hafnium cobalt silicide (HfCoSi) (I4/mmm), (100) facet, 5.5 Å thick film by mBEEF (remark: doubtful: it includes the strain energy of another functional's geometry) → surface energy per unit area 2.57 J/m^2
tantalum vanadium molybdenum carbide (TaVMoC2) (R3m), (11-20) facet, 4.5 Å thick film by optB88-vdW (remark: doubtful: it includes the strain energy of another functional's geometry) → surface energy per unit area 3.30 J/m^2
IrSiTe (P21/c), (100) surface, 5.8 Å film by r²SCAN → surface energy per unit area 0.82 J/m^2
Ga3PAs2 (C2), (100) facet, 17.8 Å thick film by GGA-PBEsol → surface energy per unit area 0.78 J/m^2